First-principles data

- reaction Ru(dmpd)* + H* → Ru* + Hdmpd* on Ru(10-15), Hdmpd: 2,4-dimethyl-1,3-pentadiene, dmpd: 2,4-dimethylpentadienyl: rev-vdW-DF2 (remark: this method puts whole depositions too far uphill) energy change of the surface reaction, each species adsorbed on its own 0.39 eV